Computed values

Calculations on CsCl-type potassium iodide(110) surface (9.2-Å-thick slab) with PBE+SOC (remark: doubtful: it includes the strain energy of another functional's geometry) yield a surface energy γ of 0.17 J/m^2. Experiment gives KI (Fm-3m) a surface energy of 0.139 J/m² ((001) face, extrapolated to 0 K, cleavage or contact angle).